First-principles data

crystal & system & theory & remark & Δn$_s$ in the atomic sphere relative to the same atom without the defect \\
\hline
amorphous InGaZnO4 of low density (5.53 g/cm³) & In atom (with a share of the trapped electrons; neighbours O at 2.13, 2.14 and 2.53 Å; nearest metal Ga at 2.77 Å; 3.12 Å from the defect) at interstitial H (charge -1; as a hydroxyl; nearest metals Ga at 2.4 Å, Zn at 2.5 Å, In at 3.1 Å, Ga at 3.4 Å and Zn at 3.6 Å) & r2SCAN meta-GGA & a learned potential made the glass; metals trap two of the electrons, and in HSE06 such forms are almost never as stable as charge +1; includes a lasting rearrangement of the glass & 0.22 \\